Computed values

[r2SCAN+rVV10] NaRhBi (space group Pnma): theoretical density = 8.46 g/cc, ΔE vs. competing phases = 70 meV/atom, E_coh = 3.41 eV/atom, density of states at the Fermi energy = 0.41 per eV per atom
[r2SCAN+rVV10] Sr3TaAs3O (space group Pnma): theoretical density = 5.15 g/cc, ΔE vs. competing phases = -66 meV/atom, E_coh = 4.97 eV/atom
[r²SCAN] MoCoSi (space group Pnma): theoretical density = 8.13 g/cc, ΔE vs. competing phases = 19 meV/atom, E_coh = 5.41 eV/atom, density of states at the Fermi energy = 0.52 per eV per atom
[r²SCAN] Bi2Ti4O11 (space group C2/c): theoretical density = 6.24 g/cc, ΔE vs. competing phases = -5 meV/atom, E_coh = 5.96 eV/atom; vs experiment: density = 6.1 g/cm³ (single crystal, pycnometric)
[r²SCAN] Cd6GeO8 (space group Fm-3m): theoretical density = 7.31 g/cc, ΔE vs. competing phases = 22 meV/atom, E_coh = 3.58 eV/atom
[r2SCAN+rVV10] sodalite-type Ca4Al6O13: theoretical density = 2.61 g/cc, ΔE vs. competing phases = 71 meV/atom, E_coh = 6.28 eV/atom; vs experiment: density = 2.5 g/cm³ (sodalite type, single crystal, directly measured density)
[r²SCAN] double perovskite LiLa2TaO6: theoretical density = 7.21 g/cc, ΔE vs. competing phases = 3 meV/atom, E_coh = 6.84 eV/atom
[r²SCAN] Pr2NiSn6 (space group Cmmm): theoretical density = 7.51 g/cc, ΔE vs. competing phases = 9 meV/atom, density of states at the Fermi energy = 0.39 per eV per atom
[r²SCAN] Sc2Hf3Ge4 (space group Pnma): theoretical density = 8.78 g/cc, ΔE vs. competing phases = 8 meV/atom, E_coh = 5.56 eV/atom, density of states at the Fermi energy = 0.58 per eV per atom
[r2SCAN+rVV10] Bi3Se2S (space group P-3m1): theoretical density = 7.73 g/cc, ΔE vs. competing phases = 28 meV/atom, E_coh = 3.03 eV/atom, density of states at the Fermi energy = 0.06 per eV per atom
[r2SCAN+rVV10] Nb3B2 (space group P-3m1): theoretical density = 7.22 g/cc, ΔE vs. competing phases = 294 meV/atom, E_coh = 7.02 eV/atom, density of states at the Fermi energy = 0.61 per eV per atom; vs experiment: Nb3B2 (tetragonal, P4/mbm): density = 7.95 g/cm³ (theoretical density from lattice)
[r²SCAN] TcRu2 (space group Cmcm): theoretical density = 12.12 g/cc, ΔE vs. competing phases = 9 meV/atom, E_coh = 6.35 eV/atom, density of states at the Fermi energy = 0.81 per eV per atom
[r²SCAN] Mg2OS (space group Pmmn): theoretical density = 2.90 g/cc, ΔE vs. competing phases = 68 meV/atom, E_coh = 4.56 eV/atom
[r²SCAN] AuZn2 (space group I4/mmm): theoretical density = 11.88 g/cc, ΔE vs. competing phases = 22 meV/atom, E_coh = 2.30 eV/atom, density of states at the Fermi energy = 0.24 per eV per atom
[r²SCAN] SrZn2O3 (space group Cmc21): theoretical density = 5.19 g/cc, ΔE vs. competing phases = 22 meV/atom, E_coh = 4.26 eV/atom
[r²SCAN] Sn3Te2Se (space group P-3m1): theoretical density = 6.27 g/cc, ΔE vs. competing phases = 23 meV/atom, E_coh = 3.11 eV/atom, density of states at the Fermi energy = 0.00 per eV per atom
[vdW-DF-cx] Rh7Ir2 (space group P-31m): theoretical density = 14.88 g/cc, ΔE vs. competing phases = 2 meV/atom, density of states at the Fermi energy = 1.11 per eV per atom
[rev-vdW-DF2] Ge2Te3 (space group R-3m): theoretical density = 6.44 g/cc, ΔE vs. competing phases = 49 meV/atom, density of states at the Fermi energy = 0.60 per eV per atom
[r²SCAN] BiAl2S4 (space group P4/nnc): theoretical density = 3.75 g/cc, ΔE vs. competing phases = -41 meV/atom, E_coh = 4.07 eV/atom
[optB86b-vdW] Y4Sb3 (space group R-3m), no spin: theoretical density = 5.58 g/cc, density of states at the Fermi energy = 0.498 per eV per atom
[r2SCAN+rVV10] YSnGe (space group Cmcm): theoretical density = 6.59 g/cc, ΔE vs. competing phases = -12 meV/atom, E_coh = 4.68 eV/atom, density of states at the Fermi energy = 0.40 per eV per atom
[r2SCAN+rVV10] Li2Pd3Au7 (space group Fmmm): theoretical density = 14.93 g/cc, ΔE vs. competing phases = 27 meV/atom, E_coh = 3.87 eV/atom, density of states at the Fermi energy = 0.30 per eV per atom
[r²SCAN] Cu2MgSiSe2S2 (space group C2): theoretical density = 4.13 g/cc, ΔE vs. competing phases = 22 meV/atom, E_coh = 3.88 eV/atom
[r²SCAN] Sc5GeS5 (space group C2/m): theoretical density = 3.48 g/cc, ΔE vs. competing phases = 5 meV/atom, E_coh = 5.49 eV/atom, density of states at the Fermi energy = 0.21 per eV per atom